Simulation summary

scheelite-type RbTcO4 (I4_1/a, No. 88) / r²SCAN / theoretical min. direct gap: 3.88 eV
BaPa2O6 (P-3m1, No. 164) / HSE / theoretical min. direct gap: 5.03 eV
TlPb2CmTe4 (I4/mmm) / r²SCAN / theoretical min. direct gap: 0.89 eV
Cs2PbF6 (P-3m1, No. 164) / HSE / theoretical min. direct gap: 5.81 eV
MgAl2SiAs4 (Pmn21) / HSE / theoretical min. direct gap: 2.34 eV
K3CoF6 (C2/c, No. 15) / r2SCAN+U / theoretical min. direct gap: 2.64 eV
HgSe (P42/n) / HSE / theoretical min. direct gap: 1.95 eV [lab value: HgSe (F-43m): band gap 0.0 eV (zero-gap material)]
H2OI3Cl (P2_1, No. 4) / PBE+D3 / theoretical min. direct gap: 1.38 eV